## carbon on the boron site in freestanding monolayer h-BN
dielectric-dependent range-separated hybrid r²SCAN results
remark: the conduction band edge is a weakly bound state; such values missed their lab check
transition level below conduction band (+1/0): 3.55 eV
transition level below conduction band (0/-1): 0.51 eV

## O interstitial in amorphous In-Ga-O (In:Ga = 3:1), site of a peroxide dumbbell at defect charge 0, one O lying 2.07 Å from Ga and 2.25 and 2.61 Å from two In, its partner 2.05 and 2.19 Å from two In
HSE06 (relaxed in HSE06) results
remark: a learned potential made the glass; not checked against measurements, and a related check on crystals missed; one site in one model
transition level below conduction band (0/-1): 0.36 eV
transition level below conduction band (-1/-2): 0.69 eV
transition level above valence band (0/-2): 1.81 eV
transition level above valence band (0/-1): 1.98 eV
transition level above valence band (-1/-2): 1.64 eV

## amorphous In2O3 containing an H_i defect, 180-atom cell, configuration 4
HSE06 (relaxed in HSE06) results
remark: a learned potential made the glass; not checked against measurements; the RPA puts such levels lower in energy
transition level below conduction band (+1/-1, between each charge's most stable site, counting only the hydride at -1): -1.14 eV
transition level below conduction band (+1/-1, between each charge's most stable site): -0.82 eV

## substitutional Cl at the O site in a-InGaZnO with In:Ga:Zn = 3:1:1, averaged over sites
r²SCAN results
remark: a learned potential made the glass; not checked against measurements; some sites trap no further electrons; some of its traps are shallow in r2SCAN, and may ionise in a larger cell
transition level below conduction band (+1/-1): -1.14 eV

## N on O's site in amorphous InGaZnO4, at an O site originally bonded to Zn at 1.91 Å, In at 2.09 Å, In at 2.18 Å, In at 2.27 Å
DD-PBE0 results
remark: a learned potential made the glass; not checked against measurements, and a related check on crystals missed; a single hole may be bound too weakly; one site in one model
transition level below conduction band (+1/0): 2.19 eV
transition level below conduction band (0/-1): 1.62 eV
transition level above valence band (+1/0): 1.40 eV
transition level above valence band (0/-1): 1.98 eV

## N on O's site in amorphous Ga-Zn oxide (Ga:Zn = 1:5), at an O site originally bonded to Zn at 1.93 Å, Zn at 1.95 Å, Zn at 1.95 Å, Zn at 2.02 Å
r²SCAN results
remark: a learned potential made the glass; not checked against measurements, and a related check on crystals missed; a single hole may be bound too weakly; one site in one model
transition level below conduction band (0/-1): 0.65 eV
transition level above valence band (0/-1): 0.64 eV

## substitutional chlorine impurity (Cl_O) in an amorphous oxide of Ga and Zn in the atomic ratio 1:1, O site with Ga–O = 1.79 Å and Zn–O = 1.90, 1.95 Å before defect formation
HSE results
remark: a learned potential made the glass; not checked against measurements; one site in one model; the ion has left its site, so it's more like an interstitial near a neutral vacancy
transition level below conduction band (+1/-1): 0.33 eV

## V_O in a-In-Ga-Zn-O (In:Ga:Zn = 1:3:6), 154-atom cell, configuration 3
HSE results
remark: a learned potential made the glass; not checked against measurements; the RPA puts such levels lower in energy
transition level below conduction band (+2/0, between each charge's most stable site): 0.14 eV

## substitutional nitrogen impurity (N_O) in an amorphous oxide of In and Ga in the atomic ratio 1:2, 3-fold O site, pre-defect bonds to Ga of 1.88/1.91/1.95 Å
HSE06 (relaxed in HSE06) results
remark: a learned potential made the glass; not checked against measurements, and a related check on crystals missed; one site in one model
transition level below conduction band (+1/0): 1.11 eV
transition level below conduction band (0/-1): 1.13 eV
transition level above valence band (+1/-1): 1.91 eV
transition level above valence band (+1/0): 1.92 eV
transition level above valence band (0/-1): 1.90 eV

## substitutional N at the O site in a-InGaZnO with In:Ga:Zn = 1:3:2, O site, original bond lengths Ga–O 1.84 Å, Zn–O 1.98 Å, Ga–O 2.01 Å, Zn–O 2.16 Å
DD-PBE0 results
remark: a learned potential made the glass; not checked against measurements, and a related check on crystals missed; a single hole may be bound too weakly; one site in one model
transition level below conduction band (+1/0): 1.15 eV
transition level below conduction band (0/-1): 1.87 eV
transition level above valence band (+1/0): 2.83 eV
transition level above valence band (0/-1): 2.11 eV

## substitutional nitrogen impurity (N_O) in an amorphous oxide of In and Zn in the atomic ratio 1:5, averaged over sites
HISS results
remark: a learned potential made the glass; not checked against measurements, and a related check on crystals missed
transition level below conduction band (+1/-1): 0.97 eV
transition level above valence band (+1/-1): 1.96 eV

## interstitial hydrogen in amorphous indium gallium zinc oxide (In:Ga:Zn = 2:1:1), 171-atom cell, configuration 7
HSE results
remark: a learned potential made the glass; not checked against measurements; the RPA puts such levels lower in energy
transition level below conduction band (+1/-1, between each charge's most stable site, counting only the hydride at -1): -0.89 eV
transition level below conduction band (+1/-1, between each charge's most stable site): -0.51 eV

## interstitial oxygen in amorphous indium gallium zinc oxide (In:Ga:Zn = 3:1:2), peroxide site, bond lengths at q = 0: O–In 2.15 and 2.17 Å on one end, O–Zn 2.00 Å and O–In 2.26 Å on the other
r²SCAN results
remark: a learned potential made the glass; not checked against measurements, and a related check on crystals missed; the RPA puts such levels lower in energy; one site in one model
transition level below conduction band (0/-2): 0.67 eV

## interstitial O2 in amorphous In-Zn-O (In:Zn = 1:2), at a site beside a void where it rests at charge 0 as a triplet O2 molecule, with O bonded to Zn at 2.17 Å, Zn at 2.43 Å, and O bonded to no metal
HSE results
remark: a learned potential made the glass; not checked against measurements, and a related check on crystals missed; one site in one model
transition level below conduction band (0/-2): 0.52 eV
transition level below conduction band (0/-1): 0.96 eV
transition level below conduction band (-1/-2): 0.08 eV

## interstitial O2 molecule in a-InGaZnO of composition In:Ga:Zn = 1:1:2, next to a void, where at charge 0 it settles as molecular O2 in the triplet state, both O atoms lacking bonds to metal cations
DD-PBE0 results
remark: a learned potential made the glass; not checked against measurements, and a related check on crystals missed; one site in one model; includes a lasting rearrangement of the glass
transition level below conduction band (0/-2): 1.27 eV
transition level below conduction band (-1/-2): 1.49 eV

## oxygen vacancy in amorphous In–Zn–O (In:Zn = 5:1), 174-atom cell, configuration 3
r²SCAN results
remark: a learned potential made the glass; not checked against measurements; the RPA puts such levels lower in energy; corrected for the glass's own relaxation
transition level below conduction band (+2/0, between each charge's most stable site): -0.79 eV